- CsCu3O2 (P-3m1): r²SCAN (remark: without LO-TO splitting) highest zone-center phonon frequency 627 cm⁻¹
- cubic Cs2LiScF6 (Fm-3m): HSE06 computed least direct gap 9.15 eV
- Lu3Nb2C5 (R-3m): r²SCAN bulk modulus 202 GPa
- trigonal BaSr2As2 (P-3m1), element: Sr: a learned potential, harmonic, on a structure that the potential relaxed and DFT didn't lowest optical phonon at Γ (negative if imaginary) by a learned potential 73 cm⁻¹, highest phonon at Γ without the LO shift by a learned potential 165 cm⁻¹, lowest phonon among the waves that double the cell (negative if imaginary) by a learned potential 40 cm⁻¹, most imaginary phonon (negative, or 0 if there is none) by a learned potential 0 cm⁻¹, top of the phonon spectrum by a learned potential 197 cm⁻¹, mean phonon frequency by a learned potential 109 cm⁻¹